Computed values

Zr3ZnN [#63]
functional: r2SCAN with the coupling to phonons
Sommerfeld coefficient γ in r2SCAN, with any correction for spin-orbit coupling: 12.40 mJ/(mol K²)